DFT results

Within HSE06 on r²SCAN geometries, Re on Si's site at the perfect 60° dislocation in Si (Fd-3m) (Burgers vector 1/2⟨110⟩, line along ⟨110⟩, glide plane (111), core structure: glide set, with a 5/7 ring and its core atoms paired along the line, one defect per 15.4 Å of line) (remark: the same calculation in r2SCAN missed its lab check) is found to have a binding energy to the dislocation (positive if they attract, Fermi level 0.23 eV above the valence band) of 1.16 eV and a binding energy to the dislocation (positive if they attract, Fermi level 0.73 eV above the valence band) of 1.17 eV.